Simulation summary

Crystal; Space group; Theory; Result
Rb2NaCmF6; I4/m; DFT (r2SCAN); "Rb 4p PDOS per atom integrated over occupied states 6.0; occupied Rb 4p band centre relative to the VBM -9.56 eV; Cm 6d orbital occupancy per atom 1.0; centre of the filled Cm 6d band with respect to the valence band maximum -3.86 eV; Cm 5f orbital occupancy per atom 7.1; centre of the filled Cm 5f band with respect to the valence band maximum -0.42 eV"
Cu1 Ga3 Zn1; P1̄; DFT (r2SCAN); "Ga 4p PDOS per atom integrated over occupied states 2.5; centroid of the occupied Ga 4p PDOS (EF = 0) -3.73 eV"
Co1 Mg2 Pt9; P4/mmm; DFT (r2SCAN); "Co 3d PDOS per atom integrated over occupied states 7.5; centroid of the occupied Co 3d PDOS (EF = 0) -2.93 eV; Pt 5d PDOS per atom integrated over occupied states 9.0; centroid of the occupied Pt 5d PDOS (EF = 0) -3.45 eV"
As5 Eu1 Th4; C2/m; r2SCAN+rVV10; "Eu 5d PDOS per atom integrated over occupied states 1.7; Eu 4f PDOS per atom integrated over occupied states 6.8; centroid of the occupied Eu 4f PDOS (EF = 0) -0.41 eV; Th 6d PDOS per atom integrated over occupied states 2.6; Th 5f PDOS per atom integrated over occupied states 0.5; centroid of the occupied Th 5f PDOS (EF = 0) -2.06 eV"
Cu13 Mo1 S16 Si3; P4̄3n; DFT (r2SCAN); "Cu 3d PDOS per atom integrated over occupied states 9.7; centroid of the occupied Cu 3d PDOS (EF = 0) -2.17 eV; Mo 4d PDOS per atom integrated over occupied states 5.3; centroid of the occupied Mo 4d PDOS (EF = 0) -4.25 eV; Si 3p PDOS per atom integrated over occupied states 2.2; S 3p PDOS per atom integrated over occupied states 4.8"
As1 Ru6 Ti5; Immm; DFT (r2SCAN); "As 4p PDOS per atom integrated over occupied states 3.5; centroid of the occupied As 4p PDOS (EF = 0) -6.00 eV"
Fr1 Li3 Po2; C2/m; r2SCAN+rVV10; "Po 6p PDOS per atom integrated over occupied states 5.2; occupied Po 6p band centre relative to the VBM -1.17 eV"
Ge3 La1 Sc1; P6₃/mmc; DFT (r2SCAN); "La 5d PDOS per atom integrated over occupied states 2.0; centroid of the occupied La 5d PDOS (EF = 0) -2.61 eV; La 4f PDOS per atom integrated over occupied states 0.2; centroid of the occupied La 4f PDOS (EF = 0) -1.11 eV; Sc 3d PDOS per atom integrated over occupied states 1.9; centroid of the occupied Sc 3d PDOS (EF = 0) -1.67 eV"
Co1 Sc1 Si1; Pnma; DFT (r2SCAN); "Sc 3d PDOS per atom integrated over occupied states 1.9; centroid of the occupied Sc 3d PDOS (EF = 0) -2.26 eV; Co 3d PDOS per atom integrated over occupied states 8.0; centroid of the occupied Co 3d PDOS (EF = 0) -2.03 eV; Si 3p PDOS per atom integrated over occupied states 3.2; centroid of the occupied Si 3p PDOS (EF = 0) -3.34 eV"
In2 Sn3 Sr1; C2/c; DFT (r2SCAN); "In 5s PDOS per atom integrated over occupied states 1.4; centroid of the occupied In 5s PDOS (EF = 0) -4.95 eV; In 5p PDOS per atom integrated over occupied states 1.9; centroid of the occupied In 5p PDOS (EF = 0) -3.15 eV; Sn 5s PDOS per atom integrated over occupied states 1.6; centroid of the occupied Sn 5s PDOS (EF = 0) -6.88 eV"
Cr1 Pd6 V2; Fmmm; DFT (r2SCAN); "V 3d PDOS per atom integrated over occupied states 3.7; centroid of the occupied V 3d PDOS (EF = 0) -1.72 eV; Cr 3d PDOS per atom integrated over occupied states 4.9; centroid of the occupied Cr 3d PDOS (EF = 0) -1.91 eV; Pd 4d PDOS per atom integrated over occupied states 9.3; centroid of the occupied Pd 4d PDOS (EF = 0) -3.17 eV"
As1 Ce1 O3; P2₁/c; r2SCAN+U; "Ce 5d PDOS per atom integrated over occupied states 1.1; occupied Ce 5d band centre relative to the VBM -4.84 eV; Ce 4f PDOS per atom integrated over occupied states 1.2; occupied Ce 4f band centre relative to the VBM -0.31 eV; As 4s PDOS per atom integrated over occupied states 1.2; occupied As 4s band centre relative to the VBM -8.71 eV"
Mg7 Sb1; Fm3̄m; DFT (r2SCAN); "Sb 5s PDOS per atom integrated over occupied states 1.9; centroid of the occupied Sb 5s PDOS (EF = 0) -9.58 eV; Sb 5p PDOS per atom integrated over occupied states 4.7; centroid of the occupied Sb 5p PDOS (EF = 0) -3.19 eV"
C2 Cs1 I3 N2; Pmmn; r2SCAN+rVV10; "I 5p PDOS per atom integrated over occupied states 5.0; occupied I 5p band centre relative to the VBM -1.37 eV"
Au2 Pd1 Sr2; C2/m; DFT (r2SCAN); "Pd 4d PDOS per atom integrated over occupied states 9.7; centroid of the occupied Pd 4d PDOS (EF = 0) -2.40 eV; Au 5d PDOS per atom integrated over occupied states 9.8; centroid of the occupied Au 5d PDOS (EF = 0) -4.53 eV"
Be1 K1 Te3 Ti1; P2₁/m; r2SCAN+rVV10; "Te 5p PDOS per atom integrated over occupied states 4.6; centroid of the occupied Te 5p PDOS (EF = 0) -2.90 eV"
Ba1 Co2 O11 Sn4; C2/c; r2SCAN+U; "Sn 5p PDOS per atom integrated over occupied states 0.9; occupied Sn 5p band centre relative to the VBM -4.67 eV; O 2p PDOS per atom integrated over occupied states 5.1; occupied O 2p band centre relative to the VBM -3.15 eV"
C₂₅H₃₂F₆NO₂PRu; P1; r2SCAN+rVV10; "N 2p PDOS per atom integrated over occupied states 3.8; occupied N 2p band centre relative to the VBM -4.88 eV; H 1s PDOS per atom integrated over occupied states 0.7; occupied H 1s band centre relative to the VBM -5.27 eV; Ru 4d PDOS per atom integrated over occupied states 6.8; occupied Ru 4d band centre relative to the VBM -1.02 eV"
Ag3 Ba1 Ga2; C2/m; DFT (r2SCAN); "Ga 4p PDOS per atom integrated over occupied states 2.7; centroid of the occupied Ga 4p PDOS (EF = 0) -2.27 eV"
C₃₀H₂₂F₁₀N₂O₄; P1̄; r2SCAN+rVV10; "N 2p PDOS per atom integrated over occupied states 3.5; occupied N 2p band centre relative to the VBM -6.27 eV; F 2p PDOS per atom integrated over occupied states 5.2; occupied F 2p band centre relative to the VBM -6.35 eV"
Mg1 Mn4 Rh5; P4/mmm; DFT (r2SCAN); "Mn 3d PDOS per atom integrated over occupied states 5.5; centroid of the occupied Mn 3d PDOS (EF = 0) -2.64 eV; Rh 4d PDOS per atom integrated over occupied states 8.5; centroid of the occupied Rh 4d PDOS (EF = 0) -2.46 eV"
Ga1 Hf1 Ni1; P6̄2m; DFT (r2SCAN); "Hf 5d PDOS per atom integrated over occupied states 3.1; centroid of the occupied Hf 5d PDOS (EF = 0) -2.73 eV; Ni 3d PDOS per atom integrated over occupied states 8.8; centroid of the occupied Ni 3d PDOS (EF = 0) -2.46 eV; Ga 4s PDOS per atom integrated over occupied states 1.1; centroid of the occupied Ga 4s PDOS (EF = 0) -7.25 eV"
Ni4 Pt4 W1; I4/mmm; DFT (r2SCAN); "W 5d PDOS per atom integrated over occupied states 4.8; centroid of the occupied W 5d PDOS (EF = 0) -4.02 eV; Ni 3d PDOS per atom integrated over occupied states 8.8; centroid of the occupied Ni 3d PDOS (EF = 0) -1.88 eV; Pt 5d PDOS per atom integrated over occupied states 8.9; centroid of the occupied Pt 5d PDOS (EF = 0) -4.13 eV"
UO2Cl2; Pnma; DFT (r2SCAN); "U 6d PDOS per atom integrated over occupied states 1.7; occupied U 6d band centre relative to the VBM -3.07 eV; U 5f PDOS per atom integrated over occupied states 2.7; occupied U 5f band centre relative to the VBM -1.93 eV; O 2p PDOS per atom integrated over occupied states 4.3; occupied O 2p band centre relative to the VBM -2.88 eV"